compound  theory  remark  result
reaction MoCp2Cl2* + Zn* → MoCp2Cl* + ZnCl* on Mo(110)  harmonic transition-state theory on r²SCAN+rVV10//rev-vdW-DF2  the same calculation in rev-vdW-DF2 missed its lab check on barriers; the barrier may be far too high, as the path may not begin at the reactant's lowest pose; DFT didn't follow the whole path  log10 of the forward rate constant in s⁻¹ (200 °C, per site at unit coverages) -6.6; log10 of the forward rate constant in s⁻¹ (300 °C, per site at unit coverages) -3.1; log10 of the forward rate constant in s⁻¹ (400 °C, per site at unit coverages) -0.7
surface reaction SiF3_ads → SiF2_ads + F_ads on single-crystal Ir(100)  harmonic transition-state theory on r²SCAN+rVV10//rev-vdW-DF2  the same calculation in rev-vdW-DF2 missed its lab check on barriers  log10 of the forward rate constant in s⁻¹ (200 °C) -0.9; log10 of the forward rate constant in s⁻¹ (300 °C) 1.4; log10 of the forward rate constant in s⁻¹ (400 °C) 3.1; log10 of the backward rate constant in s⁻¹ (300 °C, per site at unit coverages) 7.5